[r2SCAN+rVV10] α-cristobalite SiO2(101) with 4.9 single Si-OH groups per nm², etch step (*CH2)2(*O)SiF + H(g) → (*CH2)(*O)SiHF + *CH2• (H• breaking the Si-C back bond, from the Si side; CH2 in place of two of the site's O neighbours), 1.63 nm² surface cell: atomic charge of the reacting Si atom at the transition state from Bader analysis = 3.08 e, atomic charge of the reacting C atom at the transition state from Bader analysis = -1.14 e, atomic charge of the reacting H atom at the transition state from Bader analysis = -0.36 e
[r2SCAN+rVV10] (0001) face of beta-Si3N4 carrying 6.0 OH and 6.0 NH groups per square nanometer, etch step (*N)2(*NH)Si(OH) + HF(g) + NH3(g) → (*N)(*NH)SiF(OH) + *NH + NH3(g) (HF breaking the Si-N back bond (to *N), with NH3 as the proton's relay), 1.50 nm² surface cell (remark: the saddle covers only a later part of the step; the surface is metastable, as it has a lower form; charges from the smooth valence density): Bader effective charge of the reacting Si atom at the reaction's saddle point = 3.11 e, Bader effective charge of the reacting F atom at the reaction's saddle point = -0.84 e